Simulation summary

1. interstitial C solute at the symmetric tilt grain boundary of θ-CuAl2 with boundary plane (112) and tilt axis [1-10], most stable site, solute coverage of 1 atom per 0.83 nm²: r2SCAN meta-GGA shortest C-Al distance from the solute 1.95 Å, Bader charge on the C solute atom -3.18 e, Voronoi polyhedral volume of the C solute atom 10.3 Å3
2. interfacial carbon interstitial in coincidence-matched Al3Sc(111)/TiN(111) with the TiN slab terminated by Ti, most stable solute position, Γ = 1/0.87 atoms/nm², 1:4 interface supercell, twisted by 0°, TiN lattice strained -3.4% and -3.4%: r2SCAN meta-GGA (remark: an idealized interface, with no sites tried inside the TiN) shortest C-Al distance from the solute 1.99 Å, shortest C-Ti distance from the solute 2.10 Å, shortest C-Sc distance from the solute 2.13 Å, shortest C-N distance from the solute 2.62 Å, Voronoi polyhedral volume of the C solute atom 8.9 Å3
3. interstitial C at the coincidence interface of Al3Sc(111) with O-terminated α-quartz SiO2(0001), most stable site, one solute atom per 0.87 nm², matched at 3:4 surface cells, rotated by 30°, SiO2 strained by 1.7% and 1.7%: r2SCAN meta-GGA (remark: an idealized interface, with no sites tried inside the SiO2; the partner has distorted; a lower structure may exist) shortest C-Al distance from the solute 1.99 Å, shortest C-Sc distance from the solute 2.25 Å, Voronoi polyhedral volume of the C solute atom 11.4 Å3